Simulation summary

With r2SCAN+rVV10, we obtain for a full inhibitor layer of 1-octanethiol (bound by OctSH → C8H17S* + ½ H2) on pristine Mo(110) (1.54 nm² surface unit cell, packing density 5.9 molecules/nm²) a largest opening diameter after removal of the most weakly bound molecule of 0.4 angstrom, an A<sub>vdW</sub>/A<sub>surface</sub>, with A<sub>vdW</sub> the area covered by the molecules' van der Waals spheres of 1, a maximum pinhole diameter of 0.0 angstrom and a mean top-atom height of the adsorbed molecules above the surface of 12.6 angstrom.
Calculations on a full inhibitor layer of 1,2,4-triazole (bound by triazole → C2H3N3*) on bare W(110) (1.48 nm² cell, 2.7 molecules per nm²) with r2SCAN+rVV10 (remark: sensitive to the site) yield a largest opening diameter after removal of the most weakly bound molecule of 5.7 angstrom, an A<sub>vdW</sub>/A<sub>surface</sub>, with A<sub>vdW</sub> the area covered by the molecules' van der Waals spheres of 0.72, a maximum pinhole diameter of 3.0 angstrom and a mean top-atom height of the adsorbed molecules above the surface of 2.8 angstrom.
Calculations on a full inhibitor layer of FC6H4NH2 (bound by FC6H4NH2 + OH* → C6H5NF* + H2O) on amorphous Al<sub>2</sub>O<sub>3</sub> surface bearing 7.2 OH groups per nm² (1.11 nm² surface unit cell, packing density 3.6 molecules/nm²) with r2SCAN+rVV10 (remark: one patch of a glass that a learned potential made; the full layer is unfavourable at 200 °C and 100 Pa; the slab has a lower form) yield a largest opening diameter after removal of the most weakly bound molecule of 3.0 angstrom.
Calculations on a full inhibitor layer of butyltrihydroxysilane (bound by Si(nBu)(OH)3 + NH2* → SiC4H11O3* + NH3) on amorphous Si3N4 with 4.3 NH2 and 4.3 NH per nm² (1.16 nm² cell, 3.4 molecules per nm²) with r2SCAN+rVV10 (remark: one patch of a glass that a learned potential made; the slab has a lower form) yield a largest opening diameter after removal of the most weakly bound molecule of 4.2 angstrom, an A<sub>vdW</sub>/A<sub>surface</sub>, with A<sub>vdW</sub> the area covered by the molecules' van der Waals spheres of 0.95, a maximum pinhole diameter of 1.1 angstrom and a mean top-atom height of the adsorbed molecules above the surface of 6.3 angstrom.
Calculations on a full inhibitor layer of hexanethiol (bound by HexSH → C6H13S* + ½ H2) on pristine Ru(0001) (1.57 nm² surface unit cell, packing density 5.7 molecules/nm²) with r2SCAN+rVV10 yield a largest opening diameter after removal of the most weakly bound molecule of 1.2 angstrom, an A<sub>vdW</sub>/A<sub>surface</sub>, with A<sub>vdW</sub> the area covered by the molecules' van der Waals spheres of 0.99, a maximum pinhole diameter of 0.4 angstrom and a mean top-atom height of the adsorbed molecules above the surface of 10.6 angstrom.
With r2SCAN+rVV10, we obtain for a full inhibitor layer of p-toluidine (bound by toluidine + OH* → C7H8N* + H2O) on amorphous SiO<sub>2</sub> surface bearing 4.1 OH groups per nm² (1.45 nm² surface unit cell, packing density 3.4 molecules/nm²) (remark: one patch of a glass that a learned potential made; the full layer is unfavourable at 200 °C and 100 Pa; the slab has a lower form; this layer may not form) a largest opening diameter after removal of the most weakly bound molecule of 3.7 angstrom, an A<sub>vdW</sub>/A<sub>surface</sub>, with A<sub>vdW</sub> the area covered by the molecules' van der Waals spheres of 0.85, a maximum pinhole diameter of 3.5 angstrom and a mean top-atom height of the adsorbed molecules above the surface of 4.8 angstrom.
Calculations on a full inhibitor layer of 1-octanethiol (bound by OctSH → C8H17S* + ½ H2) on clean TiN(100) (1.78 nm² surface unit cell, packing density 5.6 molecules/nm²) with r2SCAN+rVV10 (remark: the layer may not be full) yield a largest opening diameter after removal of the most weakly bound molecule of 0.5 angstrom, an A<sub>vdW</sub>/A<sub>surface</sub>, with A<sub>vdW</sub> the area covered by the molecules' van der Waals spheres of 1, a maximum pinhole diameter of 0.0 angstrom and a mean top-atom height of the adsorbed molecules above the surface of 12.3 angstrom.
With r2SCAN+rVV10, we obtain for a full inhibitor layer of butanethiol (bound by BuSH + OH* → C4H9S* + H2O) on amorphous MoO3 with 4.1 OH per nm² (a model of molybdenum's native oxide) (1.46 nm² cell, 4.1 molecules per nm²) (remark: one patch of a glass that a learned potential made; the full layer is unfavourable at 200 °C and 100 Pa; this layer may not form) a largest opening diameter after removal of the most weakly bound molecule of 2.8 angstrom, an A<sub>vdW</sub>/A<sub>surface</sub>, with A<sub>vdW</sub> the area covered by the molecules' van der Waals spheres of 0.89, a maximum pinhole diameter of 1.7 angstrom and a mean top-atom height of the adsorbed molecules above the surface of 4.1 angstrom.
With r2SCAN+rVV10, we obtain for a full inhibitor layer of benzenethiol (bound by PhSH + OH* → C6H5S* + H2O) on amorphous HfO<sub>2</sub> surface bearing 6.7 OH groups per nm² (1.19 nm² surface unit cell, packing density 4.2 molecules/nm²) (remark: one patch of a glass that a learned potential made; the full layer is unfavourable at 200 °C and 100 Pa) a largest opening diameter after removal of the most weakly bound molecule of 0.9 angstrom, an A<sub>vdW</sub>/A<sub>surface</sub>, with A<sub>vdW</sub> the area covered by the molecules' van der Waals spheres of 0.97, a maximum pinhole diameter of 0.9 angstrom and a mean top-atom height of the adsorbed molecules above the surface of 4.6 angstrom.
Calculations on a full inhibitor layer of aniline (bound by aniline → C6H6N* + ½ H2) on bare Cu(110) (1.08 nm² cell, 3.7 molecules per nm²) with r2SCAN+rVV10 yield a largest opening diameter after removal of the most weakly bound molecule of 3.6 angstrom, an A<sub>vdW</sub>/A<sub>surface</sub>, with A<sub>vdW</sub> the area covered by the molecules' van der Waals spheres of 0.97, a maximum pinhole diameter of 0.5 angstrom and a mean top-atom height of the adsorbed molecules above the surface of 5.0 angstrom.
With r2SCAN+rVV10, we obtain for a full inhibitor layer of 3-hexyne (bound by hexyne + H* → C6H11*) on monoclinic ZrO<sub>2</sub>(-111), hydroxylated (4.5 bridging OH per nm²) (1.33 nm² surface unit cell, packing density 3.0 molecules/nm²) (remark: sensitive to the site; this layer may not form) a largest opening diameter after removal of the most weakly bound molecule of 4.0 angstrom, an A<sub>vdW</sub>/A<sub>surface</sub>, with A<sub>vdW</sub> the area covered by the molecules' van der Waals spheres of 0.93, a maximum pinhole diameter of 1.7 angstrom and a mean top-atom height of the adsorbed molecules above the surface of 4.1 angstrom.